Simulation summary

We ran DFT-PBE on the point defect Sb_Si (site 2 of 4) in orthorhombic Si₆CGe₅ (Pmm2, orthorhombic) (1/12 substitution) and found that its lattice constant a is 3.932 Å, its lattice constant b is 11.54 Å, its lattice constant c is 5.394 Å, its mean distance from the doped site to its 4 nearest neighbours is 2.596 Å and its change in volume per atom is 3.363 %.

We ran DFT-PBEsol on the L10 NiCo(110) surface (6.9 Å thick film) and found that its magnetic moment is 1.23 μB per atom.

We ran WC on the (11-20) surface of ZnSiAsBi (R3m) (8.3 Å film) (remark: doubtful: it includes the strain energy of another functional's geometry) and found that its surface energy is 0.58 J/m².

When the point defect P_N in hexagonal MoTi₂CN₂ (P6̄m2, hexagonal) (1/8 substitution) is calculated with DFT (LDA) (remark: doubtful: it includes the strain energy of another functional's geometry), the substitution energy is 3.05 eV.

We ran DFT (r2SCAN) on the tetragonal GeSiO₄(110) surface (I4₁md, tetragonal) (4.3 Å thick film) and found that its ionization energy is 9.09 eV.

We ran DFT (LDA) on the neutral point defect v_Mo in tetragonal Mo₂Zr (I4₁/amd, tetragonal) (-0.8% biaxial (001) strain, 24-atom supercell, Mo-rich conditions) (remark: doubtful: it includes the strain energy of another functional's geometry) and found that its formation energy is 3.45 eV.

When the point defect N_S in orthorhombic AuKS (Cmcm, orthorhombic) (1/8 substitution) is calculated with DFT (r2SCAN), the net spin moment of the cell is 1 μB and the largest spin moment on one atom is 0.566 μB.

When a neutral Mo-on-S antisite (site 1 of 3) in TaMoS3Se (P3m1) (24-atom cell) is calculated with rev-vdW-DF2, the density of states within about 0.4 eV of the Fermi level is 0.241 states/eV per atom.